Computed values

Compound, Symmetry, System, Theory, Remark, Surface energy γ [J/m²]
Ru₅Nb(1 0 0) surface, Cmmm, 3.8 Å thin film, optB88-vdW, doubtful: it includes the strain energy of another functional's geometry, 3.04
In₄NiCa(1 1 0) surface, Cmcm, 12.7 Å thin film, r2SCAN+rVV10, -, 1.06
Ga₂Au₂CaSr(112̄0) surface, P3̄m1, 4.6 Å thin film, r2SCAN+SOC, doubtful: it includes the strain energy of another functional's geometry, 0.88
monoclinic hafnia(1 1 0) surface, P2₁/c, 3.6 Å thin film, r²SCAN, -, 1.31
In₃NiPd(101̄0) surface, P3̄m1, 11.5 Å thin film, r²SCAN, -, 1.25
Au₂RhY(1 0 0) surface, I4̄m2, 12.5 Å thin film, TM, doubtful: it includes the strain energy of another functional's geometry, 1.69
RhLiRbF₆(112̄0) surface, P312, 10.5 Å thin film, SevenNet-0+D3(BJ) (machine-learned potential), -, 0.70
HfGe(1 1 0) surface, Cmcm, 10.4 Å thin film, HSE, doubtful: it includes the strain energy of another functional's geometry, 2.23
FeNi₃(112̄0) surface, R3̄m, 6.2 Å thin film, r²SCAN, -, 2.40
In₅P₄As(112̄0) surface, R3̄m, 5.8 Å thin film, HSE, doubtful: it includes the strain energy of another functional's geometry, 0.80
Cu₄Ag₅(1 0 0) surface, Fmm2, 7.8 Å thin film, HSE, doubtful: it includes the strain energy of another functional's geometry, 0.99
Ni₃Ta₂(1 0 0) surface, P4/nmm, 4.7 Å thin film, GGA-PBEsol, -, 3.22
RhPdSe₃(101̄0) surface, R3̄, 7.3 Å thin film, N12, doubtful: it includes the strain energy of another functional's geometry, 0.53
Cu₂AgNi(112̄0) surface, R3m, 6.6 Å thin film, MACE-MPA-0 (machine-learned potential), -, 1.19
AlPdTi(101̄0) surface, P6₃/mmc, 7.7 Å thin film, HSE, doubtful: it includes the strain energy of another functional's geometry, 2.07
CaBaO₂(0 1 0) surface, Pnma, 9.2 Å thin film, rigid-ion Morse (force field), -, 1.12
SnInCu(1 0 1) surface, P4₂/mmc, 7.3 Å thin film, vdW-DF-cx, doubtful: it includes the strain energy of another functional's geometry, 0.83
indium antimonide-IV(1 1 0) surface, Cmcm, 8.7 Å thin film, r2SCAN+rVV10, doubtful: it includes the strain energy of another functional's geometry, 0.66
Ag₂GeSTe₂(1 0 0) surface, Cmc2₁, 13.0 Å thin film, PET-OMat-S (machine-learned potential), -, 0.07
BaCuBi, I41md, "(110) surface, 6.6 Å film", GGA-PBEsol, -, 0.54
In₄CuPd₅(1 1 0) surface, P4/mmm, 4.5 Å thin film, PET-MAD-S 1.6 (machine-learned potential), -, 0.98
MoVTi₂C₄(112̄0) surface, R3m, 4.5 Å thin film, r2SCAN+SOC, doubtful: it includes the strain energy of another functional's geometry, 3.39
AuRbS₂(1 0 0) surface, P4/mbm, 15.3 Å thin film, HSE, -, 0.17
Cd3ZnSe3Te, Cm, "(010) surface, 6.4 Å film", HSE, -, 0.26
LaCoIrGe2, I-4m2, "(100) surface, 8.2 Å film", HSE, doubtful: it includes the strain energy of another functional's geometry, 1.59
Hg₂MgSeTe₂(0 1 0) surface, Cm, 9.0 Å thin film, r²SCAN, -, 0.22
GaZr₂(101̄0) surface, P6₃/mmc, 12.5 Å thin film, PET-MAD-S 1.6 (machine-learned potential), -, 2.03
AuNi₂Pt₃(1 1 0) surface, P4/mmm, 7.7 Å thin film, r²SCAN, doubtful: it includes the strain energy of another functional's geometry, 1.91
Cd₃S₂Te(112̄0) surface, P3m1, 4.3 Å thin film, r2SCAN+rVV10, -, 0.37
Cu₂Y₂O₅(1 0 0) surface, C2/m, 17.2 Å thin film, HSE, doubtful: it includes the strain energy of another functional's geometry, 0.70
AgLaSrSe₃(1 0 0) surface, P2₁/m, 7.6 Å thin film, HSE, -, 0.69
SnTi₂O₆(101̄1) surface, P3̄1m, 12.4 Å thin film, rigid-ion Morse (force field), doubtful: the cell isn't fully relaxed, 1.59